First-principles data

monoclinic lanthanum niobate, gallium-for-niobium substitution (GaNb), on 1 of 4 sublattice sites by r2SCAN+rVV10 -> cell spin magnetic moment 2 Bohr magnetons, largest atomic spin magnetic moment 0.690 Bohr magnetons
NaAcPb2Se2S2 (Imm2) by r2SCANh -> calculated energy band gap 1.80 eV
L12 GaFe3 (No. 221), silver-for-gallium substitution (AgGa), on 1 of 8 sublattice sites by PBEsol -> near-Fermi-level density of states (DOS, window half-width ≈ 0.4 eV) 0.747 states/eV per atom, spin polarisation in the vicinity of the Fermi level -14.85 %, cell spin magnetic moment 55.21 Bohr magnetons, largest atomic spin magnetic moment 2.380 Bohr magnetons
Ti2Co2Cu2GaIn (P-4m2) by r2SCAN -> V/N 13.5 Å³ per atom
CsCl2 (No. 139) by LDA (remark: doubtful: it includes the strain energy of another functional's geometry) -> formation enthalpy -1.53 eV/atom
Al4CuRh3 (No. 47), neutral aluminum-on-copper antisite (AlCu), 32 atoms/cell by HISS -> near-Fermi-level density of states (DOS, window half-width ≈ 0.4 eV) 0.228 states/eV per atom
perovskite SrIrO3 (Pnma) by MS1 (remark: doubtful: it includes the strain energy of another functional's geometry) -> formation enthalpy -1.59 eV/atom
ScTaCo2Bi2 (Pmn21), (010) surface, 8.6 Å film by HSE03+SOC -> calculated energy band gap 0.37 eV
FeAlF6 (P-31c) by r2SCAN -> largest atomic spin magnetic moment 4.207 Bohr magnetons
Co2Ge3O8 (No. 12), aluminum-for-germanium substitution (AlGe) (site 2 of 2), on 1 of 6 sublattice sites by r2SCAN+rVV10 (remark: doubtful: the run may have ended in a false, metastable or unconverged electronic or spin state) -> largest atomic spin magnetic moment 2.699 Bohr magnetons
CrCs4Te4(110) surface (No. 121), 10.6 Å thick layer by r2SCAN -> net magnetization 0.22 μ_B/atom
Ir3Ru (No. 123), neutral ruthenium monovacancy (VRu), 32-atom host supercell, Ir-rich regime by AM05 (remark: doubtful: it includes the strain energy of another functional's geometry) -> E_f 2.76 eV
Cu6Zn5Ge (P2/m) by r2SCAN -> V/N 12.7 Å³ per atom
Zn2AuMg3 (No. 123), aluminum-for-zinc substitution (AlZn), on 1 of 8 sublattice sites by r2SCAN -> unit-cell parameter a 3.294 angstrom, lattice constant c 9.685 angstrom, average distance from the impurity site to the 14 nearest atoms 3.048 angstrom, change in average atomic volume 1.114 %
stannite Cu2HgSiTe4 (I-42m), Sn substituting for Cu, 1 in 8 by LDA (remark: doubtful: it includes the strain energy of another functional's geometry) -> substitutional energy 1.79 eV
GaPd7Ca2P3 (No. 119) by r2SCAN -> unit-cell parameter a 4.085 angstrom, lattice constant c 26.12 angstrom
Sn4Ir4In2Ca(001) surface (No. 121), 9.6 Å thick layer by PBEsol -> WF 4.62 eV
PtRu3Zr4Ge4 (No. 6) by PBEsol -> near-Fermi-level density of states (DOS, window half-width ≈ 0.4 eV) 0.555 states/eV per atom, alloy formation enthalpy from the Pnma parent compounds ZrRuGe and ZrPtGe -5.779 meV atom⁻¹
HfTe, (11-20)-oriented film, ca. 7 Å thick, outermost tellurium exchanged for selenium by PBEsol -> CBM depth below vacuum 3.62 eV
CrRb2H5 (No. 123), neutral hydrogen monovacancy (VH) (2-fold site), 32 atoms/cell by PBEsol+DMFT (remark: not the ground state) -> largest paramagnetic-state d-shell local moment at long times 3.686 Bohr magnetons, largest instantaneous d-shell moment m_inst 3.825 Bohr magnetons
ordered ScSi0.25Ge0.75 (No. 8) by PBEsol -> V/N 18.3 Å³ per atom
Hg5Mn2, (100)-oriented film, ca. 10 Å thick, outermost mercury exchanged for gold by PBEsol -> WF 4.54 eV
PbSnTe2, (11-20) film, about 9 Å thick ({110} on the underlying cubic axes) by rev-vdW-DF2 -> CBM depth below vacuum 4.00 eV
Cd6S5Se (Cm) by HSE06 -> calculated energy band gap 1.74 eV